| formula | space group | system | functional | remark | result |
|---|---|---|---|---|---|
| tetragonal Co3Ga2Al | No. 123 | - | r2SCAN | - | density of states within about 0.4 eV of the Fermi energy 0.545 states/eV per atom |
| monoclinic AsP | No. 11 | Ge substituting for As, 1 of 16 replaced | r2SCAN+D3(BJ) | - | density of states within about 0.4 eV of the Fermi energy 0.107 states/eV per atom |
| tetragonal PdPtNi2Ge2 | No. 99 | - | HSE06 | - | density of states within about 0.4 eV of the Fermi energy 0.149 states/eV per atom |
| trigonal Ba3Ru2ZnO9 | No. 164 | - | SCAN | doubtful: the average over energy may be far from the value at the Fermi level itself, and can even change the other way | density of states within about 0.4 eV of the Fermi energy 0.617 states/eV per atom |
| monoclinic ordered TaTi3Si2.5Ge1.5 | No. 6 | Nb substituting for Ta (next to 3 Ge, 5 Si, 2 Ta and 2 Ti), 1 of 4 replaced | PBEsol | - | density of states within about 0.4 eV of the Fermi energy 0.613 states/eV per atom |
| orthorhombic Au4Ag3Bi | No. 51 | neutral Au-on-Ag antisite defect (site 3 of 3), 32-atom host supercell | r2SCAN+SOC | doubtful | density of states within about 0.4 eV of the Fermi energy 0.273 states/eV per atom |
| hexagonal MoVS2Se2 | No. 187 | Al substituting for Mo, 1 of 4 replaced | LDA | - | density of states within about 0.4 eV of the Fermi energy 0.659 states/eV per atom; near-E_F spin polarization -8.94 %; total magnetization of the cell 2.288 μB; maximum site-projected spin moment 0.539 μB |
| monoclinic Cu2SnTe3 | No. 8 | Na substituting for Sn, 1 of 5 replaced | PBEsol | - | density of states within about 0.4 eV of the Fermi energy 0.347 states/eV per atom |